DFT results

Calculations on the complex formed by Al-site Zr and the H interstitial in alpha-Al2O3 in R-3c, rhombohedral (charge +1, spin 1/2, about C1 symmetry, nucleus: O with 4 Al at 1.88 to 1.99 Å and 1 H at 2.15 Å, 2.15 Å from the atom with the most spin) with DFT-HSE06 (remark: this charge is never the stable one) yield an isotropic part of the ¹⁷O hyperfine tensor of -16.9 MHz, an anisotropic ¹⁷O hyperfine coupling constant b (A∥ = a + 2b) of -5.92 MHz, an oxygen-17 quadrupole coupling constant (QCC) of 2.11 MHz, a η_EFG of 0.47, a ∫(ρ↑ − ρ↓) dV over the atom's Voronoi cell of 0.031 electrons and an integrated s spin density inside the atomic PAW sphere of 0.002 electrons.
Calculations on Zr-site Au in monoclinic ZrO2 in P2_1/c, monoclinic (charge +2, spin 1/2, about C1 symmetry, nucleus: O with 1 Au at 2.01 Å and 2 Zr at 2.18 to 2.26 Å, 2.64 Å from the atom with the most spin) with DD-PBE0 on HSE06 geometries yield an isotropic part of the ¹⁷O hyperfine tensor of -5.70 MHz, an anisotropic ¹⁷O hyperfine coupling constant b (A∥ = a + 2b) of -7.07 MHz, an oxygen-17 quadrupole coupling constant (QCC) of -11.0 MHz and a ∫(ρ↑ − ρ↓) dV over the atom's Voronoi cell of 0.040 electrons.